Computed values

| compound | symmetry | case | theory | remark | result |
|---|---|---|---|---|---|
| tetragonal Al₃Co₂Cu₂ | I4mm | - | r2SCAN meta-GGA | - | DOS within ~0.2 eV of E_F 0.421 states/eV per atom; spin polarization ratio near the Fermi energy -16.56 %; largest single-site spin moment (m_max) 0.857 Bohr magnetons |
| tetragonal LaMnSn₂Ti | I4̄m2 | - | AM05 | doubtful | DOS within ~0.2 eV of E_F 0.827 states/eV per atom; spin polarization ratio near the Fermi energy -25.03 %; largest single-site spin moment (m_max) 3.083 Bohr magnetons |
| tetragonal Au₅Pd₄ | I4/mmm | - | GGA-PBEsol | - | DOS within ~0.2 eV of E_F 0.550 states/eV per atom |
| Ti6NiAl | Pm-3 | -1% biaxial strain in the (001) plane | HSE06 hybrid DFT | - | DOS within ~0.2 eV of E_F 0.756 states/eV per atom; ΔE vs. the undeformed cell 1.986 meV/atom; mean in-plane stress (negative in compression) -2.175 GPa |
| Hf4CO | Cmmm | - | r2SCAN meta-GGA | - | DOS within ~0.2 eV of E_F 0.416 states/eV per atom |
| tetragonal CrTi₂ | I4/mmm | (001) plane strained biaxially by -1.5% | r2SCAN meta-GGA | - | DOS within ~0.2 eV of E_F 1.571 states/eV per atom; Fermi velocity averaged over the Fermi surface 2.546 10⁵ m/s; ΔE vs. the undeformed cell 5.927 meV/atom; mean in-plane stress (negative in compression) -3.767 GPa |
| trigonal Pt₂Se₆V | P3̄m1 | - | r²SCAN+D3(BJ) | - | DOS within ~0.2 eV of E_F 0.350 states/eV per atom; spin polarization ratio near the Fermi energy 65.97 %; largest single-site spin moment (m_max) 1.662 Bohr magnetons |
| cubic AgMgPt₄ | F4̄3m | - | HISS | doubtful | DOS within ~0.2 eV of E_F 0.341 states/eV per atom |
| Y3PbB | Pm-3m | - | PBEsol+U+SOC | - | DOS within ~0.2 eV of E_F 0.348 states/eV per atom |
| tetragonal Ga₂In | I4/mmm | (001) plane strained biaxially by +2% | r²SCAN+SOC | - | DOS within ~0.2 eV of E_F 0.406 states/eV per atom; Fermi velocity averaged over the Fermi surface 14.03 10⁵ m/s |
| orthorhombic AlCo₂Ti₂ | Immm | - | GGA-PBEsol | - | DOS within ~0.2 eV of E_F 0.688 states/eV per atom; arithmetic mean of the Voigt and Reuss shear moduli 60.12 GPa; modulus of elasticity (Hill average) 161.3 GPa; ν (Hill average) 0.342; aggregate compressional wave velocity V_P 6.474 km s⁻¹; isotropic aggregate V_S 3.175 km s⁻¹ |
| trigonal S₂Se₂SnV | P3̄m1 | - | rev-vdW-DF2 | - | DOS within ~0.2 eV of E_F 0.293 states/eV per atom; spin polarization ratio near the Fermi energy 69.69 %; largest single-site spin moment (m_max) 1.147 Bohr magnetons |